| formula | symmetry | case | theory | strain along the (0001) plane normal [%] |
|---|---|---|---|---|
| ordered In0.2Ga0.4Al0.4Sb | #160 | -1% biaxial strain in the (0001) plane | DFT (PBE) | 0.496 |
| GaInO3 | R3c | +3% biaxial strain in the (0001) plane | DFT (PBE) | -2.267 |
| MgZn5S4Te2 | #156 | +1.5% biaxial strain in the (0001) plane | DFT (PBEsol) | -0.884 |
| Mg2TiGeO6 | #146 | +1% biaxial strain in the (0001) plane | DFT (PBE) | -0.604 |
| W3ZrS4Se4 | #187 | -2.4% biaxial strain in the (0001) plane | PBE+D3(BJ) | 1.164 |
| Ga2AlN3 | #156 | -0.75% biaxial strain in the (0001) plane | DFT (PBEsol) | 0.379 |
| 1T-HfS2 | P-3m1 | -0.8% biaxial strain in the (0001) plane | PBE+D3(BJ) | 0.297 |
| Cd2SSe | P3m1 | +0.5% biaxial strain in the (0001) plane | DFT (PBEsol) | -0.452 |
| MgZnO2 | R-3m | -1.5% biaxial strain in the (0001) plane | DFT-LDA | 0.985 |
| Ag2Ga | P-62m | +0.5% biaxial strain in the (0001) plane | DFT (PBE) | -0.369 |
| Bi3Te2Se | P3m1 | -0.5% biaxial strain in the (0001) plane | PBE+D3(BJ) | 0.563 |
| ordered Mg0.125Cd0.375Zn0.5O | #156 | +1.5% biaxial strain in the (0001) plane | DFT (PBE) | -1.364 |
| Cu6TeSe5 | P3m1 | -2% biaxial strain in the (0001) plane | DFT (PBE) | 1.156 |
| ordered In0.75Ga0.25Se | #156 | -1% biaxial strain in the (0001) plane | PBE+D3(BJ) | 0.603 |
| EuGeN2 | P3m1 | -2% biaxial strain in the (0001) plane | DFT (PBEsol) | 2.073 |
| WMo2ReS8 | #156 | +3.6% biaxial strain in the (0001) plane | PBE+D3(BJ) | -1.362 |
| Al4Se3S | P3m1 | -3% biaxial strain in the (0001) plane | PBE+D3(BJ) | 1.519 |
| KAs4O6I | #191 | +0.5% biaxial strain in the (0001) plane | DFT (PBE) | -0.340 |
| RuCo5 | #164 | -3.6% biaxial strain in the (0001) plane | DFT (PBE) | 2.313 |
| Si2GeC | P63mc | +1.5% biaxial strain in the (0001) plane | DFT (PBE) | -0.587 |
| AlBNAs | R3m | -0.75% biaxial strain in the (0001) plane | DFT (PBEsol) | 0.224 |
| 4H-ZnS | - | +1% biaxial strain in the (0001) plane | DFT-LDA | -0.646 |
| Al2NP | #156 | +2% biaxial strain in the (0001) plane | DFT (PBEsol) | -1.020 |
| BaSrTi2O6 | R3m | -2.4% biaxial strain in the (0001) plane | DFT (PBE) | 0.982 |